First-principles data

formula  space group  theory  result
O12Sc6Te  R-3, no. 148  r2SCAN meta-GGA  formation energy per atom -3.33 eV/atom
Ba3Bi2O6  I4/mmm, no. 139  HSE06 hybrid DFT  theoretical VBM–CBM gap 1.09 eV